{"compound": "CuHg2GaTe3S", "space_group": "Cm", "method": "vdW-DF3-opt1", "atomic volume [Å³/atom]": 28.5}
{"compound": "epsilon-TiO", "method": "MN15-L", "theoretical bandgap [eV]": 0.00}
{"compound": "trigonal ZrSnPtS6", "space_group": "P3m1, trigonal", "method": "r²SCAN+D3(BJ)", "atomic volume [Å³/atom]": 21.4}
{"compound": "rhombohedral ordered In0.5Al0.5Sb", "space_group": "R3m, rhombohedral", "method": "optPBE-vdW", "remark": "without LO-TO splitting", "top zone-centre optical mode [1/cm]": 302}
{"compound": "orthorhombic Fr2SeS2", "space_group": "Cmc2_1, orthorhombic", "method": "PBEsol", "remark": "doubtful", "εs": 8.8}
{"compound": "hexagonal KInSi", "space_group": "P-6m2, hexagonal", "method": "PET-MAD-S 1.6 (machine-learned potential)", "bulk modulus B [GPa]": 33}
{"compound": "cubic ZnPtAs", "space_group": "F-43m, cubic", "method": "HSE03+SOC", "atomic volume [Å³/atom]": 17.7}
{"compound": "orthorhombic HfMoSi", "space_group": "Ima2, orthorhombic", "method": "AM05", "theoretical bandgap [eV]": 0.00}